{"compound": "vanadium oxide VO2", "space_group": "Pa-3", "method": "DFT-LDA", "net magnetic moment μ [μB/atom]": 0.3}
{"compound": "CaFeTeO6", "space_group": "P312", "system": "spin spiral, turn angle 120°", "method": "LDA+U", "net magnetic moment μ [μB/atom]": 0.0}